Simulation summary

Nd2InTe (R-3m), (10-14) slab / r²SCAN+rVV10 / work function Φ 3.66 eV
orthorhombic strontium tin oxide (Pnma) / HISS / calculated bandgap energy E_g from HISS 4.54 eV / calculated difference between the lowest direct and fundamental band gaps (E_dir − E_g) in HISS 0.04 eV; vs experiment: band gap = 4.16 eV